Computed values

Compound  Symmetry  System  Functional  Result
MnCo  Pm-3m  biaxially strained by +1.2% in the (110) plane  DFT-r2SCAN  ρ 8.115 g/cm3; mean NN distance 2.458 Å; shortest Co–neighbor distance in the first coordination shell 2.458 Å; distance from Co to its farthest first-shell neighbor 2.490 Å; εzz (z normal to the (110) plane) -0.786 %
PbHg2ZnS4  R3m  in the CdHg2ZnS4 lattice  DFT-r2SCAN  theoretical Eg 1.04 eV
tetragonal PbTiO3  P4mm  -  DFT (LDA)  theoretical Eg 1.85 eV
BeMgSn2As4  I-42m  -  DFT-HSE06  theoretical Eg 0.84 eV